Calculated properties

Crystal	Symmetry	Case	Theory	Shortest O–Ga interatomic distance [Å]	k_stretch(O–Ga) for the nearest Ga [eV/Å²]	Nearest-neighbor O–In distance (3 In atoms) [Å]	Harmonic oxygen–indium stretch constant for the 3 closest indium atoms [eV/Å²]
ZnInGaO4	R3m	ordered model, (1 Ga + 3 In)-coordinated O site	r2SCAN meta-GGA	1.95	5.6	2.20	4.2